* orthorhombic Sr-Au-Al compound Sr2Au3Al (Pmm2, orthorhombic): DFT-r2SCAN electronic density of states N(EF) with SO coupling 0.55 per eV per atom
* rhombohedral Y8SiTe4Se3 (R-3m, rhombohedral): r2SCAN+rVV10 electronic density of states N(EF) with SO coupling 0.40 per eV per atom